Al3Sc (Pm-3m, #221), Ga_Sc at the (111) APB, with a shift of 1/2[1-10], relative to its site in the bulk by PBEsol on rescaled r2SCAN geometries (VASP) (remark: not checked against measurements; the reference site may not be converged) -> site energy ΔE with a coordination shell of 11 Al and 1 Sc, 1.2 Å from the central plane of the planar defect -0.707 eV, segregation energy at a site with 12 aluminum neighbours, 3.5 Å from the fault centre -0.188 eV
AlN (F-43m), Be on Al's site at the intrinsic stacking fault on (111), charge -1, relative to its site in the bulk on the polar fault's lower-energy side by r2SCAN (VASP) (remark: not checked against measurements; uncertain by about 0.02 eV from the potential step across the fault) -> site energy at 0.3 Å from the fault center toward the cation face (hexagonal stacking) 0.235 eV, site energy E_site in hexagonal (ABA) stacking at a distance of 2.2 Å from the central plane of the fault in the anion-face direction 0.018 eV, segregation energy in a cubic-stacked layer 2.8 Å from the fault centre towards the cation face 0.471 eV, relative defect energy ΔE at a cubic (k) site 4.7 Å from the fault mid-plane towards the anion-polar face -0.001 eV, relative defect energy ΔE at a cubic (k) site 12.3 Å from the fault mid-plane towards the anion-polar face 0.001 eV